Computed values

- 4-atom In nanocluster on the CH3-capped Si(111) surface, one CH3 per top Si atom, most stable of the structures adsorbed flat: r2SCAN+rVV10 minimum intra-cluster In-In bond length 2.93 Å, closest contact with a surface H atom 3.04 Å, q_B(cluster) 0.08 e, m_s of the cluster (Hirshfeld, net) 0.0 μ_B, adhesion energy relative to the free cluster frozen in its supported geometry (positive = bound) 0.58 eV
- In_4 cluster on the clean NiAl(110) surface, most stable of the structures adsorbed flat: r2SCAN+rVV10 minimum intra-cluster In-In bond length 3.08 Å, closest contact with a surface Ni atom 2.64 Å, q_B(cluster) 0.68 e, m_s of the cluster (Hirshfeld, net) 0.0 μ_B, adhesion energy relative to the free cluster frozen in its supported geometry (positive = bound) 7.35 eV
- a 5-atom In cluster on monolayer 1T-SnS2, lowest flat-lying form: r2SCAN+rVV10 minimum intra-cluster In-In bond length 3.55 Å, closest contact with a surface S atom 2.76 Å, q_B(cluster) 3.02 e, m_s of the cluster (Hirshfeld, net) 0.0 μ_B, adhesion energy relative to the free cluster frozen in its supported geometry (positive = bound) 7.31 eV
- 6-atom indium nucleus on the clean distorted cubic TaN(100) surface, lowest-energy 3D or upright configuration: GGA-PBEsol (remark: a soft, vacancy-free slab, unlike the real crystal) minimum intra-cluster In-In bond length 2.91 Å, closest contact with a surface N atom 2.40 Å, q_B(cluster) 0.36 e, m_s of the cluster (Hirshfeld, net) 0.0 μ_B, adhesion energy relative to the free cluster frozen in its supported geometry (positive = bound) 7.41 eV